Simulation summary

| Crystal | Space group | Case | Functional | Result |
|---|---|---|---|---|
| AlBAsSb | Pmm2, orthorhombic | under biaxial strain of +0.5% in the (001) plane | r2SCAN meta-GGA | lowest zone-center optical phonon frequency (negative if imaginary) 89.38 1/cm; κl,avg (300 K) 48.73 W/(m·K); orientation-averaged phonon thermal conductivity at 300 K for isotopically pure material 50.91 W/(m·K) |
| Hf2NbC3 | P-3m1 | - | PET-OMat-S (machine-learned potential) | lowest zone-center optical phonon frequency (negative if imaginary) 117.4 1/cm |